{"formula": "hexagonal gallium mononitride", "case": "interstitial Fe, charge +2, spin 2, about Cs symmetry, nucleus: Ga with 4 N at 1.85 to 2.07 Å and 1 Fe at 2.40 Å, 2.4 Å from the atom with the most spin, mean of 2 alike", "xc": "DD-PBE0 on HSE06 geometries", "quadrupole coupling eQVzz/h of ⁶⁹Ga [MHz]": -46.3, "net spin on the atom (in its Voronoi cell) [electrons]": -0.001}
{"formula": "monoclinic gallium sesquioxide", "case": "vacant Ga site, charge +2, spin 3/2, on the Ga site with 4 O at a mean 1.84 Å, about C1 symmetry, nucleus: Ga with 4 O at 1.83 to 1.87 Å, 6.17 Å from the atom with the most spin, mean of 2 alike", "xc": "HSE", "remark": "a lower, rearranged state exists; the state is in doubt; the ground state is unsure", "quadrupole coupling eQVzz/h of ⁶⁹Ga [MHz]": -22.4, "field-gradient asymmetry η": 0.45, "net spin on the atom (in its Voronoi cell) [electrons]": -0.005, "net s spin on the atom (in its PAW sphere) [electrons]": -0.003, "net p spin on the atom (in its PAW sphere) [electrons]": -0.006, "net d spin on the atom (in its PAW sphere) [electrons]": 0.003}
{"formula": "InGaZnO4", "sg": "P2/m", "case": "vacancy of In next to interstitial H, Ga and Zn ordered in rows, charge -1, spin 1/2, on the In site with 6 O at a mean 2.19 Å, about Cs symmetry, nucleus: Ga with 5 O at 1.87 to 2.17 Å, 4.8 Å from the atom with the most spin, mean of 2 alike", "xc": "HSE", "quadrupole coupling eQVzz/h of ⁶⁹Ga [MHz]": 8.68, "field-gradient asymmetry η": 0.71, "net spin on the atom (in its Voronoi cell) [electrons]": 0.000}